Calculated properties

Q: What does r2SCAN+rVV10 give for an unsupported (101) nanosheet comprising 5 cationic layers of t-Hf0.5Zr0.5O2 (P42/nmc) (indexed on a 3.6 × 3.6 × 5.2 Å cell, Hf and Zr in alternate planes, with 1 × (3 O replaced by 2 N) on each face per 45 Å² cell) (remark: not checked against measurements; it may have no barrier to the lower form; only metastable)?
A: The longitudinal surface stress along the 7.16 Å edge of the surface cell (negative if compressive) is 7.17 N/m, the surface stress in the in-plane direction orthogonal to the 7.16 Å edge of the surface cell (positive values tensile) is 3.44 N/m and the absolute off-diagonal component of the surface stress tensor, with one axis along the 7.16 Å cell edge is 0.72 N/m.

Q: What does r2SCAN+rVV10 give for a freestanding (111)-oriented film of cubic HfO2 (P-43m, 4 cation layers thick) (pristine surface, fixed symmetry) (remark: not checked against measurements; keeps its phase only while its symmetry is held)?
A: The longitudinal surface stress along the 7.16 Å edge of the surface cell (negative if compressive) is 5.95 N/m, the surface stress in the in-plane direction orthogonal to the 7.16 Å edge of the surface cell (positive values tensile) is 5.94 N/m and the absolute off-diagonal component of the surface stress tensor, with one axis along the 7.16 Å cell edge is 0.01 N/m.